Calculated properties

| crystal | case | functional | result |
|---|---|---|---|
| Rh(C2H5)(PF3)2···Al(C2H5)2Cl product complex formed by gas-phase ligand exchange between RhCl(PF3)2 and Al(C2H5)3 | spin multiplicity 1 | ωB97X-D3(BJ) | Rh-Cl internuclear distance for the bond broken in going from reactants to products 3.74 angstrom; MBO of the Rh–Cl bond that breaks in the reaction 0.00; Al-C internuclear distance for the bond broken in going from reactants to products 3.11 angstrom; MBO of the Al–C bond that breaks in the reaction 0.04; rhodium–carbon distance for the bond that the reaction forms 2.10 angstrom; Mayer bond order of the Rh–C bond formed in the reaction 0.88 |
| the reactant complex of the gas-phase ligand exchange RhCl3 + SiH3N(CH3)2 → Rh(N(CH3)2)Cl2 + SiH3Cl | singlet | ωB97X-D3(BJ) | Rh-Cl internuclear distance for the bond broken in going from reactants to products 2.31 angstrom; MBO of the Rh–Cl bond that breaks in the reaction 0.91; Si-N internuclear distance for the bond broken in going from reactants to products 1.78 angstrom; MBO of the Si–N bond that breaks in the reaction 0.87; rhodium–nitrogen distance for the bond that the reaction forms 2.02 angstrom; Mayer bond order of the Rh–N bond formed in the reaction 0.70 |